Simulation summary

r2SCAN+D3(BJ) run on TiNb3S8 [#12] finished: ⟨d⟩ from the Ti site to its 6 NNs = 2.430 angstrom
DFT (r2SCAN) run on Cd2TiO4 [#12] finished: ⟨d⟩ from the Ti site to its 6 NNs = 1.993 angstrom
r2SCAN+rVV10 run on ordered TiSe1.75S0.25 [#8] finished: ⟨d⟩ from the Ti site to its 6 NNs = 2.533 angstrom
r2SCAN+D3(BJ) run on TiPt2S2Se4 [Cm] finished: ⟨d⟩ from the Ti site to its 6 NNs = 2.504 angstrom
DFT (PBEsol) run on HfTiMo2N4 [P2/m] finished: ⟨d⟩ from the Ti site to its 6 NNs = 2.158 angstrom
rVV10 run on ordered TiS1.25Se0.75 [#6] finished: ⟨d⟩ from the Ti site to its 6 NNs = 2.496 angstrom
r2SCAN+rVV10 run on TiSSe [P21/m] finished: ⟨d⟩ from the Ti site to its 6 NNs = 2.484 angstrom
DFT (r2SCAN) run on K2PbTiTe4 [#10] finished: ⟨d⟩ from the Ti site to its 6 NNs = 2.865 angstrom
r2SCAN+D3(BJ) run on SnTi3S8 [#12] finished: ⟨d⟩ from the Ti site to its 6 NNs = 2.436 angstrom
DFT (r2SCAN) run on Na2Cu2TiTe4 [#12] finished: ⟨d⟩ from the Ti site to its 6 NNs = 2.827 angstrom
hybrid DFT (HSE06) run on K2Li2TiSe4 [#12] finished: ⟨d⟩ from the Ti site to its 6 NNs = 2.625 angstrom
DFT (r2SCAN) run on Cs2TiF6 (caesium hexafluorotitanate) [#164], constrained to the Cs2HfF6 lattice finished: ⟨d⟩ from the Ti site to its 6 NNs = 1.882 angstrom